α-Si3N4 in P31c, Er on Si's site, on the 6c site with 4 N neighbours at a mean 1.74 Å / DFT-HSE06 (remark: this charge state isn't settled) / nearest-neighbour distance d_NN of Er (neighbour: N), charge -3 2.10 Å / displacement of Er from the lattice site in charge state -3 0.23 Å